First-principles data

[r²SCAN+rVV10] polar orthorhombic HfO2 (space group Pca2₁), (111) thin film under -1% biaxial strain: mean Born effective charge of Hf = 5.21 e, mean Born effective charge of O = -2.60 e